Computed values

Compound	Case	Functional	Remark	Increase in resistance-area product over the clean boundary [fΩ m²]	AR [fΩ m²]	Mean electron reflection probability [%]	Ballistic Landauer conductance per unit area [×10¹⁵ S/m²]
Ru solute at the fcc Ir Σ3 (111)[1-10] STGB (coherent twin)	substituting for Ir, 1.3 solute atoms per nm²	r2SCAN + Landauer transport	this method missed its lab check on pure metals' clean boundaries; the solute hardly binds there; the solute's site lies off the boundary plane; may not be converged	0.004	0.102	16.2	1.589